Computed values

formula  symmetry  case  theory  near-Fermi-level density of states (DOS, window half-width ≈ 0.4 eV) [states/eV per atom]
Zr3Ti3GeSi2  P31m  V substituting for Ti, 1 in 9  optPBE-vdW  0.765
Ru2 V1 Zn1  No. 225  -  HSE06  0.641
Ti2Ru3Ga  P-3m1  neutral Ti-on-Ru antisite (next to 1 Ga, 6 Ru and 7 Ti), 36-atom cell  SOGGA  0.549
Ba2 Cu1 Pd4 Sn3  No. 115  -  HSE06  0.476